[hybrid DFT (HSE06)] WV2 in P-3m1, #164: calculated band gap = 0.00 eV
[HSEsol] GaO in Imm2, (110) surface, 11.5 Å film: calculated band gap = 0.00 eV
[HISS] Sn2NbS6 in C2/m, #12: calculated band gap = 0.00 eV
[BEEF-vdW] Ni9Y2La in R-3m, #166: calculated band gap = 0.00 eV
[hybrid DFT (HSE06)] PtCuAl4 in C2/m: calculated band gap = 0.00 eV
[DFT (LDA)] Y2CBr2 in R-3m, #166, 2D sheet, 3 layers thick: calculated band gap = 0.78 eV
[DFT (PBEsol)] ZrSi2C3 in Cm, #8: calculated band gap = 0.30 eV
[DFT (PBEsol)] (101) Ga4Mn2Sc surface in I4/mmm, #139, film 4.0 angstroms in thickness: calculated band gap = 0.00 eV
[hybrid DFT (HSE06)] Rh5W in Amm2, #38: calculated band gap = 0.00 eV
[hybrid DFT (HSE06)] (11-20) Fe5Si surface in P-3m1, #164, film 7.9 angstroms in thickness: calculated band gap = 0.00 eV
[r2SCAN+SOC] Ti2V3W in R-3m: calculated band gap = 0.00 eV
[HSEsol] (100) CuYbAs2 surface in P4/nmm, #129, film 3.9 angstroms in thickness: calculated band gap = 0.00 eV
[DFT (r2SCAN)] (001) W2VSi6 surface in C222, #21, film 12.9 angstroms in thickness: calculated band gap = 0.00 eV
[mBEEF] La4ZnAl2 in R-3m, (10-11) surface, 8.9 Å film: calculated band gap = 0.00 eV
[DFT (r2SCAN)] (11-20) InCuSc surface in P6_3/mmc, #194, film 9.0 angstroms in thickness: calculated band gap = 0.00 eV
[DFT (r2SCAN)] (10-11) RaAs2O6 surface in P-31m, #162, film 3.5 angstroms in thickness: calculated band gap = 4.42 eV